Simulation summary

NiSi3As(0001) surface (P-3m1), spin polarisation off
functional: DFT-r2SCAN
work function: 5.1 eV

dinickel boride(211) surface (I4/mcm), spin polarisation off
functional: DFT-PBE
work function: 5.2 eV